Compound	System	Theory	Remark	Initial-state Ga 2p core-level binding-energy shift relative to the perfect crystal, averaged over 3 atoms 3.8 Å from the defect center [eV]	Initial-state Ga 2p core-level binding-energy shift relative to the perfect crystal, averaged over 6 atoms 4.0 Å from the defect center [eV]	Initial-state Ga 2p core-level binding-energy shift relative to the perfect crystal, averaged over 3 atoms 4.8 Å from the defect center [eV]
zincblende gallium arsenide	vacancy–boron complex (VAs–BGa), charge state +3	r2SCAN	such values missed their lab check, which had only other elements; one k-point can split like atoms by about 0.3 eV	1.23	0.75	0.58